hexagonal GdInO3(10-10) covered by fcc Pd(100) by r2SCAN+rVV10 (remark: this method failed a lab check: work of separation) -> work of separation 1.62 J/m²
palmierite-type Ba3V2O8(01-15) covered by tetragonal TiSb2(101) by r2SCAN+rVV10 (remark: this method failed a lab check: work of separation) -> work of separation 1.02 J/m²